First-principles data

Calculations on cubic MgFeRh2 (Fm-3m) with r2SCAN yield a net spin moment of 1.1 μ_B/atom.
With PBE, we obtain for ZrV2B2 (Cmmm) an atomic volume of 12 Å³/atom.
Calculations on monoclinic Cs3BAs2 (C2/c) with HSE06 yield a theoretical Eg^dir of 2.33 eV.
Calculations on tetragonal MgCoGa5 (P4/mmm) with r2SCAN yield an incompressibility of 86 GPa.
Calculations on orthorhombic Sr2FeO2(BO3) (Ima2) with r²SCAN+U yield a theoretical bandgap energy of 2.2 eV.
Calculations on tetragonal LaPd2As2 (P4/mmm) with r2SCAN yield an E_form of -0.9 eV per atom.
Calculations on tetragonal AcAl2Si2 (P4/nmm) with r2SCAN yield a shear modulus μ of 19 GPa and a Young's modulus (Y) of 52 GPa.
Calculations on Co3NiBeB3 (Pm) with PBEsol yield a calculated density of 7.40 g/cm³ and a N(EF) of 0.11 per eV per atom.